According to LDA, La3Sn4Ge2 (space group C2/m) has a DOS near E_F (about ±0.2 eV) of 0.490 states/eV per atom. At the HSE06+D3(BJ) level, rhombohedral TaZrHfTe6 (space group #146) shows a DOS near E_F (about ±0.2 eV) of 0.381 states/eV per atom. At the WC level, ε-Cu3Sn (space group Pmmn) shows a DOS near E_F (about ±0.2 eV) of 0.265 states/eV per atom. At the GGA-PBEsol level, rhombohedral Al2B2N3As (space group #160) (lattice parameters set to Ga2B2N3As values) shows a DOS near E_F (about ±0.2 eV) of 0.079 states/eV per atom. According to GGA-PBEsol, orthorhombic Sn2Zn2Sr3 (space group #71) ((001)-plane biaxial strain: +3%, cell clamped out of plane) has a DOS near E_F (about ±0.2 eV) of 0.411 states/eV per atom, a strain energy per atom of 13.96 meV atom⁻¹ and a mean in-plane stress σ_∥ (positive = tensile) of 2.462 GPa. According to TASK, tetragonal Ni4CoY2Si3 (space group #115) (under 6 GPa) has a DOS near E_F (about ±0.2 eV) of 0.552 states/eV per atom, a spin polarization ratio near the Fermi energy of -20.92 % and a highest spin magnetic moment among all atomic sites of 1.969 μB. According to r²SCAN, cubic Co4FeHf (space group #216) has a DOS near E_F (about ±0.2 eV) of 0.753 states/eV per atom, a spin polarization ratio near the Fermi energy of -44.19 % and a highest spin magnetic moment among all atomic sites of 3.094 μB. According to WC, tetragonal Cu2Ni5Ti (space group #139) ((001)-plane biaxial strain: +1.6%) (remark: doubtful: the average over energy may be far from the value at the Fermi level itself, and can even change the other way) has a DOS near E_F (about ±0.2 eV) of 0.673 states/eV per atom. At the HSE06 level, orthorhombic YMg3Te4 (space group #65) ((001)-plane biaxial strain: +3%) shows a DOS near E_F (about ±0.2 eV) of 0.277 states/eV per atom. According to AM05, tetragonal InAu3Ni (space group #107) ((100)-plane biaxial strain: +1%) has a DOS near E_F (about ±0.2 eV) of 0.570 states/eV per atom. According to r²SCAN, cubic Ru7V (space group #225) (lattice parameters set to VNi7 values) (remark: doubtful) has a DOS near E_F (about ±0.2 eV) of 0.746 states/eV per atom. At the r2SCAN+SOC level, Sc3Zr2N4 (space group R-3m) shows a DOS near E_F (about ±0.2 eV) of 0.315 states/eV per atom.